Computed values

r2SCAN + transition-state theory with r2SCAN vibrations predicts that CuAl (C2/m) (Al-rich by 0.2 at.%, β = 125°) (remark: this method missed its lab check on diffusion in compounds; leaves out a mechanism that could be faster; a lower path may exist) has a prefactor of the net-transport (not tracer) diffusivity of Al (along c) of 0.08 cm²/s and an activation volume of the net-transport (not tracer) diffusivity of Al (along c) of -0.33 atomic volumes.